Calculated properties

crystal	system	theory	vacuum-referenced highest occupied level of the reacted slab once any volatile product has desorbed [eV]	position of the reacted slab's lowest empty electronic state relative to E_vac after release of any product gas [eV]	Δμ⊥ per cell after the step vs. the surface before it (positive outward, any gas product removed) [e Å]
α-cristobalite SiO2(101) with 4.9 single silanols per nm²	reaction O-SiH2(SiH3)* + H2O → O-SiH2(OH)* + SiH4 (co-reactant's ligand exchange; following O-H* + Si3H8 → O-SiH2(SiH3)* + SiH4; the grafted Si is bonded to one O of the surface), 1.63 nm² cell	r2SCAN+rVV10	-7.93	-1.42	0.00